Within MACE-MPA-0+D3(BJ) (machine-learned potential), a neutral Sn-on-Se antisite (site 3 of 3) in Sn4S5Se3 in P3m1 (36-atom cell, from the pure elements) is found to have a formation enthalpy of 0.8 eV. Within r2SCAN, a neutral Al vacancy in wurtzite AlP in P63mc (36-atom cell, Al-rich) (remark: doubtful: it includes the strain energy of another functional's geometry) is found to have a formation enthalpy of 5.5 eV. The V(Mo)^{0} defect in WMoSTe3 in P3m1 (relative to the pure elements, supercell of 24 atoms) was studied in rev-vdW-DF2, where its formation enthalpy equals 2.8 eV. The Li(Nb)^{0} defect in trigonal LiNbO3 (relative to the pure elements, supercell of 40 atoms) was studied in LDA, where its formation enthalpy equals 13.5 eV. Within r2SCAN, a neutral Te vacancy in AgAlTe2 in R-3m (52-atom cell, from the pure elements) is found to have a formation enthalpy of 1.0 eV. A neutral Ge vacancy (next to 4 Si) in SnSi2Ge3 in P3m1 (24-atom cell, from the pure elements) was studied in PET-MAD-S 1.6 (machine-learned potential), where its formation enthalpy equals 2.9 eV. The Zr(Ti)^{0} defect in Ba2ZrTiO6 in Pmm2 (relative to the pure elements, supercell of 40 atoms) was studied in MACE-MPA-0+D3(BJ) (machine-learned potential), where its formation enthalpy equals -0.7 eV. Within SevenNet-l3i5+D3(BJ) (machine-learned potential), a neutral O vacancy (site 2 of 2) in HInO2 in Pmn21 (32-atom cell, from the pure elements) is found to have a formation enthalpy of 4.4 eV. Within PBE, the V(O)^{0} defect in zircon-type LuPO4 (relative to the pure elements, supercell of 36 atoms) (remark: doubtful: it includes the strain energy of another functional's geometry) is found to have a formation enthalpy of 4.6 eV. Within optB88-vdW, a neutral Si vacancy (site 2 of 2) in Si in Cmcm (under +1% of biaxial strain in the (11-20) plane, 32-atom cell, from the pure elements) (remark: doubtful: it includes the strain energy of another functional's geometry) is found to have a formation enthalpy of 3.4 eV. The V(Al)^{0} defect in AlInO3 in R3c (relative to the pure elements, supercell of 40 atoms) was studied in r²SCAN+D3(BJ)-ATM, where its formation enthalpy equals 13.3 eV. The V(S)^{0} defect (next to 2 Nb and 1 W) in a sheet of NbWS4 (relative to the pure elements, supercell of 36 atoms) was studied in PET-OMAD-S (machine-learned potential), where its formation enthalpy equals 3.0 eV.